Simulation summary

Crystal, Symmetry, Case, Functional, Result
orthorhombic Pt3PdGe2, Pmc2_1, -, SOGGA, mean atomic volume 15 Å³/atom
tetragonal Al3Pt4Y2Ge, P-4m2, "neutral vacant aluminum site (Va_Al) (4-fold site), 30-atom cell, from the pure elements", DFT (r2SCAN), defect formation enthalpy ΔHf 1.9 eV